First-principles data

Q: What does LAK + a wind-force scattering model give for the exchange of a solute Zn atom with a neighboring Au vacancy in Au (gold) (Fm-3m) (migration path of 2.92 Å, initial-to-final site vector (0, 0.5, 0.5) in crystal coordinates) (remark: the same calculation in r2SCAN missed its lab check)?
A: The electromigration wind-force coefficient K, Z*_wind × ρ, with j parallel to the jump vector (negative = force in the direction of electron flow) is -118 μΩ-cm.

Q: What does LAK + a wind-force scattering model give for the exchange of a solute Zn atom with a neighboring Al vacancy in Al (aluminium) (Fm-3m) (migration path of 2.83 Å, initial-to-final site vector (0, 0.5, 0.5) in crystal coordinates) (remark: the same calculation in r2SCAN missed its lab check)?
A: The electromigration wind-force coefficient K, Z*_wind × ρ, with j parallel to the jump vector (negative = force in the direction of electron flow) is -61 μΩ-cm.

Q: What does PBEsol + a wind-force scattering model give for the exchange of a solute Ge atom with a neighboring Ru vacancy in Ru (elemental ruthenium) (P63/mmc) (migration path of 2.64 Å, initial-to-final site vector (0.33, 0.67, 0.5) in crystal coordinates) (remark: the same calculation in r2SCAN missed its lab check; its sign is often wrong in transition metals)?
A: The electromigration wind-force coefficient K, Z*_wind × ρ, with j parallel to the jump vector (negative = force in the direction of electron flow) is 86 μΩ-cm.

Task: estimate the RPBE + a wind-force scattering model result for the jump of one host Co atom into a neighboring Co vacancy in CoSi2 (Fm-3m) (3.76 Å jump with fractional vector 0, 0.5, 0.5) (remark: the same calculation in r2SCAN missed its lab check; its sign is often wrong in transition metals; the jump passes through an intermediate minimum).
Answer: electromigration wind-force coefficient K, Z*_wind × ρ, with j parallel to the jump vector (negative = force in the direction of electron flow) -535 μΩ-cm

Task: estimate the LAK + a wind-force scattering model result for the jump of one host Ir atom into a neighboring Ir vacancy in Ir (Fm-3m) (2.72 Å jump with fractional vector 0, 0.5, 0.5) (remark: the same calculation in r2SCAN missed its lab check; the calculated sign isn't robust; its sign is often wrong in transition metals).
Answer: electromigration wind-force coefficient K, Z*_wind × ρ, with j parallel to the jump vector (negative = force in the direction of electron flow) 20 μΩ-cm

Task: estimate the RPBE + a wind-force scattering model result for the exchange of a solute Sn atom with a neighboring Rh vacancy in Rh (elemental rhodium) (Fm-3m) (migration path of 2.69 Å, initial-to-final site vector (0, 0.5, 0.5) in crystal coordinates) (remark: the same calculation in r2SCAN missed its lab check; its sign is often wrong in transition metals).
Answer: electromigration wind-force coefficient K, Z*_wind × ρ, with j parallel to the jump vector (negative = force in the direction of electron flow) 67 μΩ-cm

Task: estimate the LAK + a wind-force scattering model result for the jump of one matrix aluminum atom into an adjacent vacant aluminum site in Al5 W1 (P6322) (Al(6g) → equivalent site, jump length 2.79 Å, fractional displacement (0.33, 0.66, 0)) (remark: the same calculation in r2SCAN missed its lab check; the scattering model may not suit this case; its sign is often wrong in transition metals).
Answer: electromigration wind-force coefficient K, Z*_wind × ρ, with j parallel to the jump vector (negative = force in the direction of electron flow) -35 μΩ-cm

Task: estimate the LAK + a wind-force scattering model result for the jump of one matrix aluminum atom into an adjacent vacant aluminum site in CuAl2 (copper dialuminide) (I4/mcm) (migration path of 2.85 Å, initial-to-final site vector (0.18, 0.18, -0.5) in crystal coordinates) (remark: the same calculation in r2SCAN missed its lab check).
Answer: electromigration wind-force coefficient K, Z*_wind × ρ, with j parallel to the jump vector (negative = force in the direction of electron flow) -101 μΩ-cm

Q: What does PBEsol + a wind-force scattering model give for the exchange of a solute Fe atom with a neighboring Nb vacancy in Nb (columbium) (Im-3m) (migration path of 2.86 Å, initial-to-final site vector (0.5, 0.5, 0.5) in crystal coordinates) (remark: the same calculation in r2SCAN missed its lab check; its sign is often wrong in transition metals)?
A: The electromigration wind-force coefficient K, Z*_wind × ρ, with j parallel to the jump vector (negative = force in the direction of electron flow) is 68 μΩ-cm.

Q: What does r2SCAN + a wind-force scattering model give for the jump of one matrix aluminum atom into an adjacent vacant aluminum site in Al3 Ni2 (P-3m1) (Al(1a) → Al(2d) jump, d = 2.88 Å, fractional displacement (0.33, 0.67, -0.35)) (remark: this method missed its lab check; its sign is often wrong in transition metals)?
A: The electromigration wind-force coefficient K, Z*_wind × ρ, with j parallel to the jump vector (negative = force in the direction of electron flow) is -92 μΩ-cm, the electron-wind coefficient K = Z*_wind ρ for current along c (negative for a push along the electron flow) is -72 μΩ-cm and the electron wind force coefficient K, ρZ*_wind, for I ⊥ c axis (negative if the atom is driven along the electron flow) is -102 μΩ-cm.

Task: estimate the LAK + a wind-force scattering model result for the jump of one matrix tungsten atom into an adjacent vacant tungsten site in W5Si3 (pentatungsten trisilicide) (I4/mcm) (migration between symmetry-equivalent W sites at Wyckoff position 16k, jump length 2.73 Å, vector (-0.2, 0.2, 0) in lattice coordinates) (remark: the same calculation in r2SCAN missed its lab check; the calculated sign isn't robust; its sign is often wrong in transition metals).
Answer: electromigration wind-force coefficient K, Z*_wind × ρ, with j parallel to the jump vector (negative = force in the direction of electron flow) -28 μΩ-cm

Task: estimate the RPBE + a wind-force scattering model result for the jump of one matrix silicon atom into an adjacent vacant silicon site in HfSi2 (hafnium disilicide) (Cmcm) (jump distance 3.41 Å, (Δx, Δy, Δz) = (-0.5, 0.2, 0) fractional, start: Si on 4c, dNN(Si-Si) = 2.58 Å, end: Si on 4c, dNN(Si-Si) = 2.39 Å) (remark: the same calculation in r2SCAN missed its lab check; its sign is often wrong in transition metals).
Answer: electromigration wind-force coefficient K, Z*_wind × ρ, with j parallel to the jump vector (negative = force in the direction of electron flow) -58 μΩ-cm

Q: What does RPBE + a wind-force scattering model give for the jump of one matrix molybdenum atom into an adjacent vacant molybdenum site in Al1 Mo3 (Pm-3n) (migration path of 3.03 Å, initial-to-final site vector (-0.25, 0.5, -0.25) in crystal coordinates) (remark: the same calculation in r2SCAN missed its lab check; its sign is often wrong in transition metals)?
A: The electromigration wind-force coefficient K, Z*_wind × ρ, with j parallel to the jump vector (negative = force in the direction of electron flow) is -199 μΩ-cm.

Q: What does RPBE + a wind-force scattering model give for the exchange of a solute Ni atom with a neighboring W vacancy in W (wolfram) (Im-3m) (migration path of 2.74 Å, initial-to-final site vector (0.5, 0.5, 0.5) in crystal coordinates) (remark: the same calculation in r2SCAN missed its lab check; not relaxed in its magnetic state; its sign is often wrong in transition metals)?
A: The electromigration wind-force coefficient K, Z*_wind × ρ, with j parallel to the jump vector (negative = force in the direction of electron flow) is -225 μΩ-cm.

Q: What does PBEsol + a wind-force scattering model give for the jump of one matrix platinum atom into an adjacent vacant platinum site in PtAl2 (platinum dialuminide) (Fm-3m) (migration path of 4.18 Å, initial-to-final site vector (0, 0.5, 0.5) in crystal coordinates) (remark: the same calculation in r2SCAN missed its lab check; its sign is often wrong in transition metals; the jump passes through an intermediate minimum)?
A: The electromigration wind-force coefficient K, Z*_wind × ρ, with j parallel to the jump vector (negative = force in the direction of electron flow) is -329 μΩ-cm.

Task: estimate the r2SCAN + a wind-force scattering model result for the jump of one host Al atom into a neighboring Al vacancy in Al3Li (Pm-3m) (2.83 Å jump with fractional vector 0, 0.5, 0.5) (remark: this method missed its lab check).
Answer: electromigration wind-force coefficient K, Z*_wind × ρ, with j parallel to the jump vector (negative = force in the direction of electron flow) -136 μΩ-cm